Computed values

Ir1 Mn1 Ni1 V1 [Pmmm], at the lattice parameters of VMnIrRh by PBEsol+DMFT => largest paramagnetic-state d-shell local moment at long times 2.370 μ_B, max. instantaneous d moment 2.951 μ_B
Fe1 Te3 [P21/m] by PBEsol+DMFT => largest paramagnetic-state d-shell local moment at long times 0.660 μ_B, max. instantaneous d moment 1.821 μ_B, effective mass enhancement 1.495